Calculated properties

At the mBJ level, B8 barium oxide shows a computed mBJ band gap indirectness (E_dir − Eg) of 0.03 eV.

At the mBJ level, NaO₆P₂Rb (#1) shows a computed mBJ band gap indirectness (E_dir − Eg) of 0.02 eV.

According to mBJ, CsS₂Sb (#15) has a computed mBJ band gap indirectness (E_dir − Eg) of 0.00 eV.

At the mBJ level, BaBi₂Li₂Sr (#164) shows a computed mBJ band gap indirectness (E_dir − Eg) of 0.25 eV.